- bare W(110), reaction Mo(cht)(CO)3 → C10H7MoO3* + H* (by C-H scission; Mo(cht)(CO)3 = tricarbonyl(cycloheptatriene)molybdenum) at a full inhibitor layer of 3-hexyne (bound by hexyne → C6H9* + ½ H2; 3.4 per nm²), less one molecule per cell,, 1.48 nm² cell, gas at 10 Pa: transition-state theory on rev-vdW-DF2//r²SCAN+rVV10 (remark: not checked against measurements; from a constrained structure, not a true saddle; other bonds change too; the top may be a constrained point on the way into the layer; with estimated vibrations) log10[k(250 °C)/s⁻¹] for the adsorbed precursor state reacting 0.0
- clean Mo(110) surface, reaction [O]* + Mo(CO)6 → [O]Mo(CO)5* + CO at a full inhibitor layer of CF3COOH (bound by CF3COOH → C2OF3* + O* + ½ H2; 3.9 per nm²), 1.54 nm² cell, gas at 10 Pa: transition-state theory on rev-vdW-DF2//r²SCAN+rVV10 (remark: not checked against measurements; with estimated vibrations) log10[k(250 °C)/s⁻¹] for the adsorbed precursor state reacting -11.4
- clean Co(0001) surface, reaction Ru(tmm)(CO)3 → C7H5O3Ru* + H* (by C-H scission; Ru(tmm)(CO)3 = tricarbonyl(trimethylenemethane)ruthenium) at a full inhibitor layer of acetic acid (bound by AcOH → C2H3O2* + ½ H2; 6.8 per nm²), 1.47 nm² cell, gas at 10 Pa: transition-state theory on optB88-vdW//r²SCAN+rVV10 (remark: not checked against measurements; an unconfirmed saddle; the inhibitors move aside, over an unknown barrier; with estimated vibrations) log10[k(250 °C)/s⁻¹] for the adsorbed precursor state reacting -15.1
- native oxide of tungsten, modeled as amorphous WO₃ with 4.1 OH per nm², reaction RuCp2 → C10H9Ru* + H* (by C-H scission; RuCp2 = bis(cyclopentadienyl)ruthenium), 1.46 nm² cell, gas at 10 Pa: transition-state theory on optB88-vdW//r²SCAN+rVV10 (remark: r2SCAN+rVV10 missed its lab check on sticking probabilities; one patch of a glass that a learned potential made; with estimated vibrations) log10[k(250 °C)/s⁻¹] for the adsorbed precursor state reacting -1.4